First-principles data

Within r2SCAN+rVV10, the band of the O-H stretch of weakly hydrogen-bonded OH bonded to Si (one mode per cell) at the reacting site before the step O-MoCl4* + N2H4 → O-MoCl3(NHNH2)* + HCl (earlier: MoCl5 binds at O-H and loses Cl as HCl) on α-cristobalite SiO2(101) with 4.9 single silanols per nm² (1.6 nm² cell) is found to have a mean bond distance of the stretching bonds of 0.968 Å, a longitudinal Cartesian force constant between the bonded atoms of 46.1 eV/Å² and a H···Cl hydrogen bond distance of 2.33 Å.
Within rev-vdW-DF2, the band of the antisymmetric N-H stretch of weakly hydrogen-bonded NH2 bonded to Si (5 modes per cell) at the reacting site after the step N-H* + MoF6 → N-MoF5* + HF on β-Si3N4(0001) with 6.0 NH2 and 6.0 NH per nm² (1.5 nm² cell) (remark: other bonds also changed, which the equation doesn't show; the product may have lower forms) is found to have a mean bond distance of the stretching bonds of 1.020 Å.
Within rev-vdW-DF2, the band of the antisymmetric N-H stretch of weakly hydrogen-bonded NH2 bonded to two Hf (one mode per cell) at the reacting site after the step N-H* + MoO2Cl2 → N-MoO2Cl* + HCl on aminated monoclinic HfO2(001), with 3.8 bridging NH2 and 3.8 bridging OH per nm² (1.1 nm² cell) (remark: the product may have lower forms) is found to have a mean bond distance of the stretching bonds of 1.026 Å.
Within rev-vdW-DF2, the band of the symmetric Mo-Si stretch of SiH bonded to three Mo (one mode per cell) at the reacting site before the step SiH3* → SiH2* + H* (earlier: SiH4 dissociates at its bond to H) on bare Mo(110) (1.1 nm² cell) is found to have a mean bond distance of the stretching bonds of 2.547 Å.
The band of the antisymmetric C-H stretch of CH3 bonded to C (4 modes per cell) at the reacting site before the step O-H* + O-SiH2(NEt2)* → (O)2SiH2* + HNEt2 (earlier: SiH2(NEt2)2 binds at O-H and loses NEt2 as HNEt2) on amorphous InGaZnO4 slab bearing 6.9 OH per square nanometer of surface (slab model with a cell area of 1.2 nm²) was studied in DFT (PBEsol) (remark: one small patch, and a learned potential made the glass), where its mean bond distance of the stretching bonds equals 1.103 Å.
Within rev-vdW-DF2, the band of the C-H stretch of CH3 bonded to three Ru (the higher in wavenumber of 2 such; one mode per cell) at the reacting site after the step AlMe3 → AlMe2* + Me* on Ru(0001) with 0.25 ML of O in hcp hollows, (2×2) (slab model with a cell area of 1.0 nm²) (remark: the product may have lower forms) is found to have a mean bond distance of the stretching bonds of 1.106 Å.
Within DFT (PBEsol), the band of the symmetric N-C stretch of CH3 bonded to N (mixed with the rock of CH3 bonded to N; the higher in wavenumber of 2 such; 2 modes per cell) at the reacting site after the step HfCp(NMe2)3 → Hf(C5H5)(NMe2)2* + NMe2* on bare Si(100), with buckled dimers (p(2×2)) (1.2 nm² cell) (remark: the product may have lower forms) is found to have a mean bond distance of the stretching bonds of 1.447 Å.
The band of the Mo-O stretch of O bonded to Mo and Zr (the higher in wavenumber of 2 such; one mode per cell) at the reacting site after the step MoO2Cl2 → MoO2Cl* + Cl* on bare monoclinic ZrO2(-111) (1.3 nm² cell) was studied in rev-vdW-DF2 (remark: the product may have lower forms), where its mean bond distance of the stretching bonds equals 1.733 Å.